First-principles data

Task: estimate the r²SCAN with semicore states result for an O atom (bonded to 3 Zn at 1.87 to 1.91 Å) in amorphous InGaZnO4 (cooled at 270 K/ps) (defect-free, quenched sample 5) (remark: such values missed their lab check; a learned potential made the glass).
Answer: quadrupole coupling C_Q of ¹⁷O 4.88 MHz

Q: What does CCSD(T)//ωB97X-D3(BJ) give for the ZrH2(SH)⁺ + H + 2e⁻ channel in electron ionization of gaseous ZrH3(SH) (remark: not checked against measurements)?
A: The thermochemical threshold energy at 0 K is 10.23 eV.